A complex of substitutional Hf on the Si site and substitutional Al on the Si site in α-quartz SiO2 in P3_221 (charge 0, spin 1/2, about C1 symmetry, nucleus: Si with 4 O at 1.60 to 1.62 Å, 4.75 Å from the atom with the most spin) was studied in DD-PBE0 on HSE06 geometries (remark: HSE06, which gave the structure, may spread the hole too far; the isotropic part lacks core polarization), where its Si-29 contact hyperfine constant equals 0.50 MHz and its ²⁹Si anisotropic hyperfine parameter b (with A∥ = a + 2b) equals -0.13 MHz. a single Si adatom on bare InAs(110) was studied in PBEsol (remark: not checked against measurements; the adatom is metastable, as it's lower once it enters or rearranges the surface), where its adsorption energy relative to the free atom (negative = bound) equals -3.242 eV. Within r²SCAN+rVV10, a C atom (bonded to 2 F and C, and to Ge of the surface; C-F 1.37 Å, C-C 1.50 Å, C-surface Ge 2.05 Å) of intact adsorbed hexafluorobutadiene on bare (100)-oriented germanium surface with asymmetric dimers in a primitive (2×2) pattern (adsorbed at an areal density of 0.78/nm²) is found to have a perpendicular height above the outermost heavy atom of the adsorbate-free substrate of 1.4 Å. The band of the bend of OH bonded to two Zr (mixed with the antisymmetric Zr-O stretch of OH bonded to two Zr; the 4th highest in wavenumber of 4 such; one mode per cell) at the reacting site after the step O-H* + HfCl4 → O-HfCl3* + HCl on hydroxylated (001)-oriented monoclinic ZrO2 surface with 7.5 × 10¹⁴ bridging OH/cm² (cell covering 1.1 square nanometres) was studied in PBEsol (remark: not checked against measurements; the product may have lower forms; less sure, as it couples to atoms that were held), where its out-of-plane IR intensity per cell equals 4.4 km/mol.